1. Al4As3Sb (space group Cm), Ga substituting for Al (site 3 of 6), 1 in 24: r2SCAN length of lattice vector a 13.47 angstrom, unit-cell edge length b 8.185 angstrom, lattice parameter c 9.775 angstrom, mean dopant–neighbour distance over the 4 closest atoms 2.512 angstrom, lattice volume change on a per-atom basis 0.000 %
2. intermetallic Co<sub>5</sub>Ni<sub>4</sub> (space group I4/mmm, tetragonal), gold substitutional on cobalt (Au<sub>Co</sub>) (next to 8 Co and 4 Ni), 1 in every 15 substituted: PBEsol length of lattice vector a 7.404 angstrom, lattice parameter c 3.494 angstrom, mean dopant–neighbour distance over the 12 closest atoms 2.532 angstrom, lattice volume change on a per-atom basis 2.559 %
3. intermetallic TaW (space group P4/nmm, tetragonal), lead substitutional on tantalum (Pb<sub>Ta</sub>), 1 in every 16 substituted: r2SCAN length of lattice vector a 3.214 angstrom, lattice parameter c 6.586 angstrom, mean dopant–neighbour distance over the 14 closest atoms 3.038 angstrom, lattice volume change on a per-atom basis 1.068 %
4. Ti (space group C2/m, monoclinic), substitutional scandium atom (Sc<sub>Ti</sub>) (site 1 of 2), 1 in every 36 substituted: r2SCAN length of lattice vector a 5.086 angstrom, unit-cell edge length b 2.939 angstrom, lattice parameter c 7.234 angstrom, mean dopant–neighbour distance over the 12 closest atoms 2.965 angstrom, lattice volume change on a per-atom basis 0.928 %